rhombohedral Eu₂SAt₂ (space group #166) was studied in r²SCAN+rVV10, where its shortest Eu–S bond length equals 2.99 Å and its shortest Eu–At bond length equals 3.28 Å. Within r²SCAN, cubic La₆Pt₁₃Ga₄ intermetallic (space group #229) is found to have a shortest Pt–Ga bond length of 2.61 Å and a shortest La–Pt bond length of 2.94 Å. tetragonal lanthanum silver nitride La₃AgN₃ (space group #123) was studied in r²SCAN, where its shortest Ag–N bond length equals 2.12 Å and its shortest La–N bond length equals 2.48 Å. rhombohedral Mg₃Au₄ intermetallic (space group #148) was studied in r²SCAN, where its shortest Mg–Au bond length equals 2.75 Å and its minimum Au–Au interatomic distance equals 2.81 Å. Within r²SCAN+rVV10, tetragonal Tl₂UBr₅Cl (space group #107) is found to have a shortest U–Cl bond length of 2.56 Å, a shortest U–Br bond length of 2.73 Å and a shortest Tl–Br bond length of 3.49 Å. monoclinic La(NO₃)₃ (space group #14) was studied in r²SCAN+rVV10, where its shortest N–O bond length equals 1.23 Å and its shortest La–O bond length equals 2.47 Å. Y5Mg4Hf (space group P4/mmm) was studied in r²SCAN, where its shortest Y–Mg bond length equals 3.27 Å and its shortest Y–Hf bond length equals 3.33 Å. Within r²SCAN, monoclinic lithium neptunium titanium oxide LiNpTi₂O₈ (space group #12) is found to have a shortest Ti–O bond length of 1.84 Å, a shortest Np–O bond length of 1.85 Å and a shortest Li–O bond length of 1.98 Å. monoclinic manganese tantalum oxide Mn₄Ta₂O₉ (space group #9) was studied in r²SCAN+U, where its shortest Ta–O bond length equals 1.88 Å and its shortest Mn–O bond length equals 2.07 Å. Within r²SCAN+rVV10, C4H10N8O6Sr (space group P-1) is found to have a shortest O–H bond length of 0.97 Å, a shortest C–H bond length of 1.08 Å, a shortest C–O bond length of 1.25 Å, a minimum N–N interatomic distance of 1.25 Å, a shortest C–N bond length of 1.30 Å and a shortest Sr–O bond length of 2.56 Å. Within r²SCAN+U, rhombohedral cesium lanthanum plutonium oxide Cs₃La₃PuO₈ (space group #166) is found to have a shortest Pu–O bond length of 2.27 Å, a shortest La–O bond length of 2.43 Å and a shortest Cs–O bond length of 3.16 Å. Within r²SCAN+rVV10, tetragonal C₈F₈ (space group #88) is found to have a shortest C–F bond length of 1.32 Å and a minimum C–C interatomic distance of 1.38 Å. Within r²SCAN, rhombohedral SrNiPdGa intermetallic (space group #160) is found to have a shortest Ni–Ga bond length of 2.48 Å, a shortest Pd–Ga bond length of 2.52 Å and a shortest Sr–Ni bond length of 3.01 Å. tetragonal V₃MoMn₂ intermetallic (space group #123) was studied in r²SCAN, where its shortest V–Mn bond length equals 2.58 Å and its shortest V–Mo bond length equals 2.62 Å. tetragonal AgInSiSe₄ (space group #82) was studied in r²SCAN+rVV10, where its shortest Si–Se bond length equals 2.28 Å, its shortest In–Se bond length equals 2.60 Å and its shortest Ag–Se bond length equals 2.63 Å. Within r²SCAN, monoclinic Ca₂AuSn₂ intermetallic (space group #12) is found to have a shortest Au–Sn bond length of 2.74 Å, a shortest Ca–Sn bond length of 3.24 Å and a shortest Ca–Au bond length of 3.27 Å. Within r²SCAN, orthorhombic yttrium nickel germanide Y₄Ni₃Ge (space group #25) is found to have a minimum Ni–Ni interatomic distance of 2.44 Å, a shortest Ni–Ge bond length of 2.54 Å, a shortest Y–Ni bond length of 2.86 Å and a shortest Y–Ge bond length of 2.93 Å. triclinic zinc scandium vanadium oxide ZnSc₂VO₆ (space group #1) was studied in r²SCAN+U, where its shortest V–O bond length equals 1.77 Å, its shortest Zn–O bond length equals 1.97 Å and its shortest Sc–O bond length equals 2.04 Å. Within r²SCAN, orthorhombic rubidium ruthenium hydride Rb₃RuH₇ (space group #42) is found to have a shortest Ru–H bond length of 1.64 Å and a shortest Rb–H bond length of 2.71 Å. FeAl2Se4 (space group I-4) was studied in r²SCAN, where its shortest Al–Se bond length equals 2.40 Å and its shortest Fe–Se bond length equals 2.47 Å. Within r²SCAN, Li3CuB3O7 (space group P-1) is found to have a shortest B–O bond length of 1.34 Å, a shortest Cu–O bond length of 1.91 Å and a shortest Li–O bond length of 1.94 Å. orthorhombic PdI₄Br (space group #38) was studied in r²SCAN+rVV10, where its shortest Pd–I bond length equals 2.63 Å, its shortest I–Br bond length equals 2.67 Å and its minimum I–I interatomic distance equals 2.86 Å. Within r²SCAN, SrPd2Ga (space group R-3m) is found to have a shortest Pd–Ga bond length of 2.54 Å, a shortest Sr–Pd bond length of 3.22 Å and a shortest Sr–Ga bond length of 3.30 Å. Within r²SCAN, rhombohedral YMoFe intermetallic (space group #166) is found to have a minimum Fe–Fe interatomic distance of 2.55 Å, a minimum Mo–Mo interatomic distance of 2.64 Å, a shortest Mo–Fe bond length of 2.79 Å and a shortest Y–Fe bond length of 3.09 Å. Within r²SCAN, tetragonal Hf₂IrAu intermetallic (space group #123) is found to have a shortest Hf–Ir bond length of 2.82 Å and a shortest Hf–Au bond length of 2.96 Å. tetragonal La₄Co intermetallic (space group #141) was studied in r²SCAN, where its shortest La–Co bond length equals 2.60 Å. monoclinic InPoI (space group #14) was studied in r²SCAN+rVV10, where its shortest In–I bond length equals 2.77 Å and its shortest In–Po bond length equals 2.89 Å. tetragonal scandium germanide Sc₃Ge (space group #86) was studied in r²SCAN, where its shortest Sc–Ge bond length equals 2.78 Å. tetragonal RhPdIn₂ intermetallic (space group #123) was studied in r²SCAN, where its shortest Rh–In bond length equals 2.78 Å and its shortest Pd–In bond length equals 2.83 Å. Within r²SCAN, tetragonal La₂Ir₃PdAl₄ intermetallic (space group #115) is found to have a shortest Ir–Al bond length of 2.49 Å, a shortest Pd–Al bond length of 2.49 Å and a shortest La–Ir bond length of 3.26 Å. Within r²SCAN, Y3Pd2AuIn3 (space group P-62m) is found to have a shortest Au–In bond length of 2.83 Å, a shortest Pd–In bond length of 2.87 Å and a shortest Y–Pd bond length of 3.03 Å. orthorhombic copper palladium fluoride CuPdF₅ (space group #71) was studied in r²SCAN, where its shortest Cu–F bond length equals 1.81 Å and its shortest Pd–F bond length equals 1.95 Å.